{"formula": "h-BN", "sg": "P63/mmc", "case": "N on B's site, at the measured lattice, charge +1, spin 1/2, about D3h symmetry, nucleus: B with 3 N at 1.44 to 1.45 Å, 4.41 Å from the atom with the most spin, mean of 6 alike", "xc": "HSE06", "remark": "in a test radical the isotropic part was over 25% off the all-electron value", "smallest-magnitude principal value of the ¹¹B hyperfine tensor [MHz]": -0.22, "middle ¹¹B hyperfine tensor eigenvalue (ordered by magnitude) [MHz]": -0.23, "principal ¹¹B hyperfine coupling constant with the largest absolute value [MHz]": 0.54, "core spin-polarisation contribution to the ¹¹B Fermi contact term [MHz]": -0.03}
{"formula": "wurtzite AlN", "case": "pair made of a Zr-on-Al substitution and a B-on-Al substitution, charge -1, spin 1, about Cs symmetry, nucleus: B with 3 N at 1.45 to 1.54 Å, part of the defect, 2.98 Å from the atom with the most spin", "xc": "HSE06", "remark": "sensitive to the k-mesh; in a test radical the isotropic part was over 25% off the all-electron value", "smallest-magnitude principal value of the ¹¹B hyperfine tensor [MHz]": 20.8, "middle ¹¹B hyperfine tensor eigenvalue (ordered by magnitude) [MHz]": 20.8, "principal ¹¹B hyperfine coupling constant with the largest absolute value [MHz]": 25.4, "core spin-polarisation contribution to the ¹¹B Fermi contact term [MHz]": -0.58}